Calculated properties

Ti2CaO5 [No. 4] (put: donor, on: anion, density: saturated, kelvin: 300, level: hse06-edges) was studied in py-sc-fermi, on r2SCAN's energies with HSE06's band edges (remark: or more), where its log10 of the dissolved donor atoms per cm³ equals 21.4.